the elementary step cyclo-CH(SiI)CHCHCHCH* → (Cp)* + SiI* on the Si termination of PtSi(011) (cell axes b < a < c) was studied in RPBE//rev-vdW-DF2 (remark: not checked against measurements), where its ΔE<sub>r</sub> (each adsorbed species calculated separately) equals 0.20 eV.